formula; space group; system; theory; result
Ni3Si4; R-3m; (10-11) surface, no spin; r²SCAN; surface energy 1.56 J/m2
NaSc3Te4; #139; -; r2SCAN+rVV10; bulk modulus 58 GPa